Simulation summary

| Compound | System | Method | Wiberg bond order between the central Sn and the leaving O |
|---|---|---|---|
| transition state in the aqueous cleavage of the Sn-O bond of Sn(CH3)(OH)2-OSn(OH)2CH3 (a cluster model of a tin-oxo resist) by water | 3 further explicit waters, in pure water, hydrolysis; at this point: Sn-O breaks | ωB97M-V/SMD//B3LYP-D4 | 0.06 |